[PBEsol] GaAl5As6 (Pmm2, No. 25), +1% uniaxial strain along [010]: atomic volume = 23.0 Å3/atom
[PBEsol] Cu2MnGaTe4 (I-4), -0.8% biaxial strain in the (001) plane: a = 5.891 Å, c = 12.12 Å, density ρ = 6.016 g/cm3, average nearest-neighbor distance = 2.553 Å, minimum first-shell coordination distance d_min of Ga = 2.633 Å, maximum first-shell bond length around gallium = 2.633 Å
[PBE] TaNiSi4 (R-3m, No. 166): electronic density of states near the Fermi level (within about 0.2 eV) = 0.471 states/eV per atom
[LDA] InGa3AlN5 (R3m, No. 160) (remark: doubtful: it includes the strain energy of another functional's geometry): formation energy per atom = -0.94 eV atom⁻¹